When a complex of the O self-interstitial and Hf on the In site in InGaZnO4 (space group P2/m) (Ga and Zn ordered in rows, charge 0, spin 1/2, on the In site with 6 O at a mean 2.19 Å, about Cs symmetry, nucleus: O with 1 Zn at 1.98 Å and 3 In at 2.09 to 2.21 Å, 2.51 Å from the atom with the most spin, mean of 2 alike) is calculated with r2SCAN on HSE06 geometries (remark: this charge is never the stable one; in a test radical the isotropic part was over 25% off the all-electron value), the isotropic ¹⁷O hyperfine coupling a is -16.3 MHz and the axial ¹⁷O hyperfine coupling b (A∥ = a + 2b) is -5.85 MHz.

We ran rev-vdW-DF2 on S in place of one Ir atom 2.3 Å below the Al/Ir-terminated IrAl(110) surface (S relaxes off the site) (remark: metastable, as the impurity lies over 1 eV lower away from the site) and found that its height of S above the clean surface's top atoms is -1.52 Å, its displacement of S from the lattice site is 1.00 Å, its distance from S to the nearest Al is 2.39 Å, its distance from S to the nearest Ir is 2.48 Å, its Bader charge of S is -0.99 e and its largest displacement of a host atom is 0.61 Å.

We ran rev-vdW-DF2 on the band of the O-H stretch of weakly hydrogen-bonded OH bonded to Si (2 modes per cell) at the reacting site before the step O-H* + O-HfCl3* → (O)2HfCl2* + HCl (earlier: HfCl4 binds at O-H and loses Cl as HCl) on amorphous SiO2 surface model (OH coverage = 4.1 nm⁻²) (cell covering 1.5 square nanometres) (remark: such values missed their lab check in r2SCAN+rVV10; one small patch, and a learned potential made the glass) and found that its harmonic wavenumber (intensity-weighted mean) is 3594 cm-1.

When the reaction N-H* + HfCl4 → N-HfCl3* + HCl at a full inhibitor layer of butyltrihydroxysilane (bound by Si(nBu)(OH)3 + NH2* → SiC4H11O3* + NH3; 3.4 per nm²) on amorphous Si3N4 with 4.3 NH2 and 4.3 NH per 100 Å² of surface (1.16 nm² supercell, gas pressure 10 Pa) is calculated with transition-state theory on optB88-vdW//r2SCAN+rVV10 (remark: not checked against measurements; an unconfirmed saddle; its edge-sharing tetrahedra may be unusually reactive; one patch of a glass that a learned potential made; the slab has a lower form; with estimated vibrations), the log10 of the rate constant of the reaction from the adsorbed state in s⁻¹ (250 °C) is -10.1.

When the reaction SiMe3Cl → SiC3H9* + Cl* (SiMe3Cl = chlorotrimethylsilane) on clean TiN(100) (1.16 nm² supercell, gas pressure 10 Pa) is calculated with transition-state theory on optB88-vdW//r2SCAN+rVV10 (remark: r2SCAN+rVV10 missed its lab check on sticking probabilities; its electronic state is in doubt; with estimated vibrations), the log10 of the net rate per site in s⁻¹, ignoring competing reactions (150 °C) is -5.2, the log10 of the net rate per site in s⁻¹, ignoring competing reactions (250 °C) is -4.3, the log10 of the net rate per site in s⁻¹, ignoring competing reactions (350 °C) is -3.7 and the log10 of the net rate per site in s⁻¹, ignoring competing reactions (450 °C) is -3.8.

We ran r2SCAN on HSE06 geometries on a vacancy of O in bixbyite In2O3 (space group Ia-3) (charge +1, spin 1/2, about C1 symmetry, nucleus: In with 5 O at 2.07 to 2.20 Å, 3.56 Å from the atom with the most spin) (remark: probably depends on the cell's size) and found that its quadrupole coupling eQVzz/h of ¹¹⁵In is -101 MHz and its net spin on the atom (in its Voronoi cell) is 0.050 electrons.

When the gas-phase dissociation CHFClI⁺ → CHFI⁺ + Cl is calculated with ωB97M-V//ωB97X-D3(BJ) (remark: not checked against measurements), the dissociation energy at 0 K is 1.68 eV.

When the substitution of CHN4⁻ for H2O in aqueous [Ga(H2O)6]³⁺ to form [Ga(CHN4)(H2O)5]²⁺ (ligand, in any protonation state: tetrazolate) is calculated with r2SCAN-D4/SMD//B3LYP-D4 with 12 explicit outer waters (remark: the same calculation in ωB97M-V/SMD missed its lab check; the method's mean absolute error on like measurements is 1.9 log units), the log10 of the binding constant at 25 °C is 3.4.

When Hg on the Hf site in monoclinic HfO2 (space group P2_1/c) (spin-polarized, total moment 0 μB at charge state +2 and 1 μB at charge state +1) is calculated with DD-r2SCAN (remark: such values missed their lab check), the relaxation energy (charge +2, from the geometry of charge +1) is 1.10 eV, the Huang Rhys factor (charge +2, from the geometry of charge +1) is 35, the effective phonon energy (charge +2, along the +2/+1 configuration coordinate) is 26 meV, the relaxation energy (charge +1, from the geometry of charge +2) is 1.25 eV, the Huang Rhys factor (charge +1, from the geometry of charge +2) is 43 and the effective phonon energy (charge +1, along the +2/+1 configuration coordinate) is 24 meV.

When Si impurity at the bcc Mo Σ9 (114)[1-10] symmetric tilt GB (sitting substitutionally on Mo positions, solute excess counted as 2.37 solute atoms per nm²) is calculated with r2SCAN + Landauer transport (remark: this method missed its lab check on pure metals' clean boundaries), the specific resistance added to the clean boundary's is -0.032 fΩ m², the specific resistance is 0.858 fΩ m², the mean electron reflection probability is 51.3 % and the Landauer conductance per area is 0.5980 ×10¹⁵ S/m².

When the reaction SiF* → F* + Si* on Si-terminated C49-TiSi2(021) (axes a < c < b) is calculated with optB88-vdW//rev-vdW-DF2 (remark: not checked against measurements), the reaction energy (each species adsorbed separately) is 0.15 eV.

We ran DFT-r2SCAN on a Si dangling bond back-bonded to two O atoms and one Si atom near the SiO2/Si0.75Ge0.25(110) interface (Si0.75Ge0.25 strained to Si) (1.4 Å into the amorphous SiO2 from interface 1, total charge -1, reaction: Si-H + H in a bond of the channel → bare Si + H2) (remark: one path at one site in one model; the bonds that change differ from those named; the products have a lower arrangement; only H's modes are counted; the same calculation in HSE06 missed its lab check) and found that its zero-point correction to the forward barrier (with hydrogen) is -0.150 eV, its zero-point correction to the forward barrier (with deuterium) is -0.106 eV, its zero-point correction to the reverse barrier (with hydrogen) is -0.120 eV, its zero-point correction to the reverse barrier (with deuterium) is -0.085 eV, its zero-point correction to the reaction energy (with hydrogen) is -0.030 eV and its zero-point correction to the reaction energy (with deuterium) is -0.021 eV.